DFT results

1. 3C-SiC [F-43m], Fe on Si's site, 3C polytype, charge -1, spin 5/2, about Td symmetry, nucleus: C with 3 Si at 1.85 Å and 1 Fe at 2.00 Å, 2.0 Å from the atom with the most spin, mean of 4 alike: DD-PBE0 on HSE06 geometries isotropic HFCC for ¹³C 2.70 MHz, axial component b of the carbon-13 hyperfine tensor (A∥ = a + 2b) 2.90 MHz, Voronoi spin population of the atom 0.159 electrons
2. diamond (C), (Mg<sub>C</sub>–O<sub>C</sub>) defect complex, charge -1, spin 1/2, about Cs symmetry, nucleus: C with 4 C at 1.48 to 1.55 Å, 1.48 Å from the atom with the most spin, mean of 2 alike: PBEsol on HSE06 geometries isotropic HFCC for ¹³C -19.1 MHz, axial component b of the carbon-13 hyperfine tensor (A∥ = a + 2b) 1.47 MHz, Voronoi spin population of the atom 0.007 electrons